DFT results

Calculations on La2MgIr3Si4 in P-4m2 with r2SCAN meta-GGA (remark: metallic, and in good metals electrons carry most of the heat) yield a Pugh's ratio B/G of 2.57, a v_l of 4.92 km/s, a shear wave velocity of 2.49 km/s, a v_m of 2.79 km/s, a Debye temperature θ_D of 315 K and a theoretical minimum κ_L of 0.79 W m⁻¹ K⁻¹.